Fe [Fm3̄m] was studied in MACE-MPA-0 (machine-learned potential), where its bulk modulus equals 64 GPa. In experiments on Fe (α, Im-3m), the bulk modulus is 170 GPa.
Within MACE-MPA-0 (machine-learned potential), CoNiTi₂O₆ [R3] is found to have a bulk modulus of 179 GPa.